First-principles data

* Ru(acac)3* → Ru(CH$_3$C(O)CHC(CH$_2$)O)(acac)2* + H* step on ruthenium (10$\bar{1}$5) bearing 4.1 adsorbed CH$_3$ per nm², 1.69 nm² cell, acac: acetylacetonate: r²SCAN+rVV10//rev-vdW-DF2 (remark: the same calculation in rev-vdW-DF2 missed its lab check on clean surfaces' barriers) activation barrier from the adsorbed reactant 0.84 eV, energy of the transition state less that on the clean surface, both relative to the gas 2.96 eV
* reaction Rh(CH2CHCHCH2)(Cp)* → Rh(Cp)* + CH2CHCHCH2* on Rh(111) precovered with 5.7 NH per nm², 1.57 nm² cell: optB88-vdW//rev-vdW-DF2 (remark: the same calculation in rev-vdW-DF2 missed its lab check on clean surfaces' barriers; an adsorbate's ring lies on the surface, and has nearly left its metal; an adsorbed state may be short-lived; the barrier may be too high, as the path starts above the reactants' lowest state; the saddle has no imaginary mode on a rigid slab; DFT didn't follow the whole path) activation barrier from the adsorbed reactant 0.83 eV
* CH$_3$CHCHC(CH$_3$)O* → CH$_3$CCHC(CH$_3$)O* + H* on Al/Cu-terminated θ-CuAl$_2$(101): RPBE//rev-vdW-DF2 activation barrier from the adsorbed reactant 1.20 eV, energy of the transition state relative to the gas-phase reactant 0.65 eV
* the reaction CH2CHCCCHCHC* → CHCHCCCHCHC* + H* on Ir(100): r²SCAN+rVV10//rev-vdW-DF2 (remark: the same calculation in rev-vdW-DF2 missed its lab check) activation barrier from the adsorbed reactant 0.27 eV
* CH$_3$CH$_2$OH* → CH$_2$CH$_2$OH* + H* on acac-precovered Mo(110) (2.3 acac/nm²), 1.75 nm² cell, acac: acetylacetonate: rev-vdW-DF2 (remark: this method missed its lab check on clean surfaces' barriers; the layer has a lower arrangement that the search missed) activation barrier from the adsorbed reactant 0.81 eV, reverse activation barrier from the separately adsorbed products 0.94 eV
* the reaction Ni(iPr-amd)2* → Ni(CH3CH(CH2)NC(CH3)NCH(CH3)CH3)(iPr-amd)* + H* on Al/Ni-terminated NiAl(110) precovered with 3.0 C2H5 per nm², 1.64 nm² cell, iPr-amd: N,N'-diisopropylacetamidinate: r²SCAN+rVV10//rev-vdW-DF2 (remark: the same calculation in rev-vdW-DF2 missed its lab check on clean surfaces' barriers; the surface itself rearranges) activation barrier from the adsorbed reactant 1.56 eV
* the reaction RuF5* → RuF4* + F* on Al/Ru-terminated RuAl(110): optB88-vdW//rev-vdW-DF2 (remark: the same calculation in rev-vdW-DF2 missed its lab check; it probably has a faster way to split; further bonds break past the saddle) activation barrier from the adsorbed reactant 0.08 eV, energy of the transition state relative to the gas-phase reactant -5.58 eV
* elementary step HfNI$_2$* → HfNI* + I* at the Hf/N-terminated (100) surface of HfN: rev-vdW-DF2 (remark: this method missed its lab check) activation barrier from the adsorbed reactant 0.73 eV
* *CH$_3$NH$_2$ → *CH$_3$NH + *H on Mo$_5$Si$_3$(110) (Si-terminated): RPBE//rev-vdW-DF2 activation barrier from the adsorbed reactant 0.92 eV, energy of the transition state relative to the gas-phase reactant 0.51 eV
* the reaction MoOCl* → MoCl* + O* on Mo/Si-terminated tetragonal MoSi2(110): optB88-vdW//rev-vdW-DF2 (remark: the same calculation in rev-vdW-DF2 missed its lab check; the saddle has no imaginary mode on a rigid slab) activation barrier from the adsorbed reactant 1.26 eV
* Al(CH$_3$)$_2$Cl* → Al(CH$_3$)Cl* + CH$_3$* on Br-precovered, Al-terminated Al$_3$Ta(110) (7.2 Br/nm²), 1.4 nm² cell: optB88-vdW//rev-vdW-DF2 (remark: the same calculation in rev-vdW-DF2 missed its lab check on clean surfaces' barriers; the surface itself rearranges; the layer rearranges into a lower form than its reference; the barrier may be far too high, as the path may not begin at the reactant's lowest pose; counts from the reactant's rearranged layer; the top may be too high, as its layer is in a higher form than the reactant's; may include a further rebuilding of the surface) activation barrier from the adsorbed reactant 1.35 eV